Calculated properties

DFT-HSE06 gives Bi4Se3S2Te (Cm) (remark: doubtful: it includes the strain energy of another functional's geometry) a mixing energy relative to Bi4Se5Te and Bi4S5Te in the C2/m structure of 4.176 meV per atom.